DFT results

[PET-OMAD-S (machine-learned potential)] HfLuB4 (space group Pmmm): polycrystalline shear modulus in the Voigt-Reuss-Hill approximation = 199.3 GPa, Young's modulus (Voigt–Reuss–Hill average) = 469.1 GPa, ν_H = 0.177, isotropic aggregate V_P = 6.856 km/s, polycrystalline shear wave velocity = 4.297 km/s, θ_D from the mean sound velocity = 650.3 K
[EAM (force field)] Ti3Mo2Al (space group P4/mmm) (remark: doubtful: it relaxed to a cell whose proportions differ from the given one's by over 8%): polycrystalline shear modulus in the Voigt-Reuss-Hill approximation = 53.56 GPa, Young's modulus (Voigt–Reuss–Hill average) = 141.2 GPa, elastic modulus C11 = 196.3 GPa, elastic modulus C12 = 104.5 GPa, elastic modulus C13 = 110.1 GPa, elastic modulus C33 = 140.3 GPa
[DFT (LDA)] zinc-blende MgSe (space group F-43m): polycrystalline shear modulus in the Voigt-Reuss-Hill approximation = 15.53 GPa, Young's modulus (Voigt–Reuss–Hill average) = 42.31 GPa, elastic modulus C11 = 62.53 GPa, elastic modulus C12 = 45.56 GPa, elastic modulus C44 = 23.25 GPa, ν_H = 0.362
[PET-MAD-S 1.6 (machine-learned potential)] Cu2CdTiS4 (space group I-42m): polycrystalline shear modulus in the Voigt-Reuss-Hill approximation = 18.46 GPa, Young's modulus (Voigt–Reuss–Hill average) = 51.37 GPa, elastic modulus C11 = 93.84 GPa, elastic modulus C12 = 74.13 GPa, elastic modulus C13 = 69.90 GPa, elastic modulus C33 = 93.03 GPa
[vdW-DF2] GaAl3N3P (space group Amm2): polycrystalline shear modulus in the Voigt-Reuss-Hill approximation = 86.14 GPa, Young's modulus (Voigt–Reuss–Hill average) = 211.0 GPa, ν_H = 0.225, H_V (empirical estimate) = 13.01 GPa, isotropic aggregate V_P = 8.426 km/s, polycrystalline shear wave velocity = 5.019 km/s
[PET-OMAD-S (machine-learned potential)] chalcopyrite CdGeP₂ (space group I-42d): polycrystalline shear modulus in the Voigt-Reuss-Hill approximation = 33.28 GPa, Young's modulus (Voigt–Reuss–Hill average) = 86.46 GPa, elastic modulus C11 = 105.4 GPa, elastic modulus C12 = 58.05 GPa, elastic modulus C13 = 56.42 GPa, elastic modulus C33 = 94.34 GPa
[MACE-MPA-0 (machine-learned potential)] In₅PBi₂Sb₂ (space group R3m): polycrystalline shear modulus in the Voigt-Reuss-Hill approximation = 13.11 GPa, Young's modulus (Voigt–Reuss–Hill average) = 35.46 GPa, elastic modulus C11 = 60.80 GPa, elastic modulus C12 = 31.17 GPa, elastic modulus C13 = 26.71 GPa, elastic modulus C33 = 70.71 GPa
[PET-OMat-S (machine-learned potential)] Ba3Sr3Se2Te4 (space group C2): polycrystalline shear modulus in the Voigt-Reuss-Hill approximation = 19.23 GPa, Young's modulus (Voigt–Reuss–Hill average) = 48.12 GPa, maximum zone-centre phonon frequency ω_max of the modelled cell = 135.6 cm-1, energy of mixing ΔE_mix (reference states: Sr₃SeTe₂ and Ba₃SeTe₂, both in space group Immm) = 12.99 meV per atom, ν_H = 0.251, isotropic aggregate V_P = 3.488 km/s